[r2SCAN with HSE06 band edges] GaAl2N3 (Cc), Si on Ga's site, in the growth that favours it most: E_form at the VBM (q = +1) = -2.64 eV, E_form at the VBM (q = 0) = 1.86 eV